Simulation summary

| Formula | Space group | System | Theory | Frequency ω at which the normalized cumulative κ$_L$ reaches 50% [cm^-1] | Frequency ω at which the normalized cumulative κ$_L$ reaches 90% [cm^-1] |
|---|---|---|---|---|---|
| orthorhombic SrCuScS$_3$ | Cmcm | evaluated at temperature T = 600 K | r²SCAN | 59 | 191 |
| orthorhombic La(CN$_2$)F | Cmcm | evaluated at temperature T = 300 K | r²SCAN | 66 | 224 |
| Sr2(CN2)Cl2 | C2/m | at 600 K | r²SCAN | 57 | 124 |
| monoclinic CaNbSi$_2$O$_7$ | C2 | evaluated at temperature T = 600 K | r²SCAN | 92 | 463 |